Computed values

crystal & symmetry & case & method & density of states within about 0.2 eV of the Fermi level [states/eV per atom] \\
\hline
TiNbCN & R3m & (11-20) surface, 7.7 Å film & r²SCAN & 0.391 \\
Nb1 S4 Sb1 & P2/m, no. 10 & 2D sheet, 2-layer-thick film & PBE+D3(BJ) & 0.180 \\
Al1 Mo1 Ti2 & Fm-3m, no. 225 & (110) surface, t_film = 8.9 Å & LDA & 1.003 \\
TaSi2 & Fddd & (001) surface, 10.8 Å film & GGA-PBE & 0.663 \\